First-principles data

With r2SCAN+rVV10, we obtain for the band of the O-H stretch of hydrogen-bonded OH bonded to Hf and Si (one mode per cell) at the reacting site before the step O-HfCl3* + H2O → O-HfCl2(OH)* + HCl (earlier: HfCl4 binds at O-H and loses Cl as HCl) on (101) surface of α-cristobalite SiO₂ with 4.9 Q³ silanols/nm² (computational cell 1.6 nm² in area) (remark: such values missed their lab check in r2SCAN+rVV10) a harmonic wavenumber of 3537 cm-1 and a harmonic wavenumber with D in place of H of 2576 cm-1.
Calculations on the band of the antisymmetric Mo-F stretch of F bonded to Mo (mixed with the bend of OH bonded to two Al; the lower in wavenumber of 2 such; one mode per cell) at the reacting site after the step O-H* + MoF6 → O-MoF5* + HF on hydroxylated α-Al₂O₃(0001) (15.3 bridging OH/nm²) (computational cell 1.4 nm² in area) with r2SCAN+rVV10 (remark: such values missed their lab check in r2SCAN+rVV10; the product may have lower forms; less sure, as it couples to atoms that were held) yield a harmonic wavenumber of 552 cm-1.
With PBEsol, we obtain for the band of the Si-Si stretch of SiH3 bonded to Si (mixed with the motion of the slab's own bonds; Si-Si stretch of SiH2 bonded to two Si; one mode per cell) at the reacting site after the step Si2H6(g) → Si2H5* + H* (at two bonded surface atoms (bare Si and bare Si)) on otherwise H-passivated (110) surface of Si (computational cell 1.3 nm² in area) (remark: the product may have lower forms; less sure, as it couples to atoms that were held) a harmonic wavenumber of 372 cm-1.
Calculations on the band of the O-C stretch of CH3 bonded to O (3 modes per cell) at the reacting site after the step N-H* + Hf(OMe)4 → N-Hf(OMe)3* + MeOH on β-Si3N4(0001) with 6.0 NH2 and 6.0 NH per nm² (1.5 nm² cell) with rev-vdW-DF2 (remark: such values missed their lab check in r2SCAN+rVV10; the product may have lower forms) yield a harmonic wavenumber (intensity-weighted mean) of 1089 cm-1.
With ωB97X-D3(BJ), we obtain for gaseous SiF3⁺ (singlet, cation of: silicon trifluoride) a harmonic wavenumber (mode 1 of 6 in ascending order) of 309 cm-1, a harmonic wavenumber (mode 2 of 6 in ascending order) of 310 cm-1, a harmonic wavenumber (mode 3 of 6 in ascending order) of 351 cm-1, a harmonic wavenumber (mode 4 of 6 in ascending order) of 862 cm-1, a harmonic wavenumber (mode 5 of 6 in ascending order) of 1198 cm-1 and a harmonic wavenumber (mode 6 of 6 in ascending order) of 1198 cm-1.
Calculations on gaseous HCNH (name: iminomethyl radical) with ωB97X-D3(BJ) yield a harmonic wavenumber (mode 1 of 6 in ascending order) of 903 cm-1, a harmonic wavenumber (mode 2 of 6 in ascending order) of 975 cm-1, a harmonic wavenumber (mode 3 of 6 in ascending order) of 1189 cm-1, a harmonic wavenumber (mode 4 of 6 in ascending order) of 1837 cm-1, a harmonic wavenumber (mode 5 of 6 in ascending order) of 3052 cm-1 and a harmonic wavenumber (mode 6 of 6 in ascending order) of 3479 cm-1.
With PBEsol, we obtain for the band of the rock of CH3 bonded to N (the higher in wavenumber of 2 such; 3 modes per cell) at the reacting site after the step O-H* + Hf(NEtMe)4 → O-Hf(NEtMe)3* + HNEtMe on 2×1-reconstructed (100) face of germanium with each row consisting of identically oriented OH–Ge–Ge–H dimers (computational cell 1.3 nm² in area) (remark: the product may have lower forms) a harmonic wavenumber (intensity-weighted mean) of 1214 cm-1.
Calculations on gaseous Sc(NH2) (name: amidoscandium) with ωB97X-D3(BJ) yield a harmonic wavenumber (mode 1 of 6 in ascending order) of 374 cm-1, a harmonic wavenumber (mode 2 of 6 in ascending order) of 448 cm-1, a harmonic wavenumber (mode 3 of 6 in ascending order) of 653 cm-1, a harmonic wavenumber (mode 4 of 6 in ascending order) of 1526 cm-1, a harmonic wavenumber (mode 5 of 6 in ascending order) of 3546 cm-1 and a harmonic wavenumber (mode 6 of 6 in ascending order) of 3638 cm-1.
Calculations on gaseous ZrBr2 (name: zirconium dibromide) with ωB97X-D3(BJ) yield a harmonic wavenumber (mode 1 of 3 in ascending order) of 33 cm-1, a harmonic wavenumber (mode 2 of 3 in ascending order) of 236 cm-1 and a harmonic wavenumber (mode 3 of 3 in ascending order) of 323 cm-1.
With r2SCAN+rVV10, we obtain for the band of the Ge-H stretch of GeH bonded to Ge and two Si (one mode per cell) at the reacting site before the step Si-H* + HfCl4 → Si-HfCl3* + HCl on H-terminated Si₀.₅Ge₀.₅(100)-(2×1) (one H per dimer atom) (computational cell 1.2 nm² in area) (remark: one random arrangement of the alloy) a harmonic wavenumber of 2066 cm-1, an anharmonic wavenumber (Morse estimate) of 1985 cm-1 and a harmonic wavenumber with D in place of H of 1470 cm-1.
Calculations on the complex formed by a Mn dopant on a Ga site and the H interstitial in wurtzite GaN in No. 186 (charge +1, Cs symmetry, local vibrational mode: the highest of 4, mainly a stretch of N-H) with r2SCAN yield a harmonic wavenumber of 3413 cm-1, a harmonic wavenumber (D in place of the defect's H) of 2485 cm-1 and a harmonic wavenumber (¹⁵N in place of ¹⁴N at an N 1.02 Å from the defect's H) of 3407 cm-1.
Calculations on the complex formed by a Sc dopant on a Si site and a Si-on-C antisite defect in 4H-SiC in No. 186 (4H polytype, charge 0, C3v symmetry, local vibrational mode: the only one, 2-fold degenerate, in a phonon gap) with RPBE at r2SCAN's lattice (remark: its lab check passed, but had no case like this) yield a harmonic wavenumber of 635 cm-1.
Calculations on the band of the bend of OH bonded to two Hf (the 3rd highest in wavenumber of 3 such; 2 modes per cell) at the reacting site after the step O-H* + SiMe3(NMe2) → O-SiMe3* + HNMe2 on hydroxylated monoclinic HfO₂(001) slab carrying 7.6 bridging OH groups per square nanometer (computational cell 1.1 nm² in area) with PBEsol (remark: such values missed their lab check in r2SCAN+rVV10; the product may have lower forms) yield a harmonic wavenumber (intensity-weighted mean) of 779 cm-1.
With rev-vdW-DF2, we obtain for the band of the symmetric C-H stretch of CH3 bonded to O (one mode per cell) at the reacting site before the step OMe* + H* → MeOH (earlier: MeOH dissociates at a bond to H) on bare Ru(0001) (1.0 nm² cell) (remark: such values missed their lab check in r2SCAN+rVV10) a harmonic wavenumber of 2921 cm-1.